Simulation summary

amorphous InGaZnO4, O atom (bonded to 1 In, 1 Ga and 2 Zn; 2.96 Å from the defect) at an O vacancy holding one H (charge +1; as H on metal; the missing O was bonded to 3 In and 1 Zn; nearest metals Zn at 1.8 Å, In at 2.2 Å, In at 2.3 Å, In at 2.5 Å and Zn at 3.0 Å)
functional: DFT-r2SCAN
remark: such values missed their lab check; a learned potential made the glass
oxygen-17 quadrupolar coupling C_Q: 4.08 MHz
quadrupole asymmetry parameter η: 0.37